sapphire (Al$_2$O$_3$), Tc$_{\mathrm{Al}}$ center, net charge +2, spin quantum number 1, approx. C1 local symmetry by hybrid DFT (HSE06) -> sum of Al atomic spin populations 0.04 electrons, sum of O atomic spin populations 0.41 electrons, sum of Tc atomic spin populations 1.55 electrons
wurtzite AlN (space group P63mc), B on Al's site next to C on N's site, charge 0, spin 1/2, about C1 symmetry by DD-PBE0 on HSE06 geometries -> sum of Al atomic spin populations 0.15 electrons, sum of B atomic spin populations -0.01 electrons, sum of C atomic spin populations 0.62 electrons, sum of N atomic spin populations 0.24 electrons
beta-Ga2O3 (space group C2/m), Al on Ga's site next to Be on Ga's site, charge +1, spin 1, on the Ga site with 4 O at a mean 1.84 Å and the Ga site with 6 O at a mean 2.00 Å, about C1 symmetry by PBEsol on HSE06 geometries -> sum of Al atomic spin populations 0.00 electrons, sum of Be atomic spin populations -0.01 electrons, sum of Ga atomic spin populations -0.03 electrons, sum of O atomic spin populations 2.04 electrons
ordered Hf$_{0.5}$Zr$_{0.5}$O$_2$ (space group Pc, monoclinic), Sc$_{\mathrm{Hf}}$–Al$_{\mathrm{Zr}}$ center, polar orthorhombic phase, alternating Hf/Zr (001) layers, charge state -1, S = 1/2, approximately C1 symmetry by r²SCAN on HSE06 geometries (remark: this charge is never the stable one) -> sum of Al atomic spin populations -0.01 electrons, sum of Hf atomic spin populations 0.00 electrons, sum of O atomic spin populations 1.03 electrons, sum of Sc atomic spin populations -0.01 electrons, sum of Zr atomic spin populations -0.01 electrons